Simulation summary

Calculations on Sn3Cu2Ca2 [Cmcm] with DFT (r2SCAN) yield a bulk modulus of 59 GPa.
With DFT (r2SCAN), we obtain for La4CaN4 [I4/m] a bulk modulus of 82 GPa.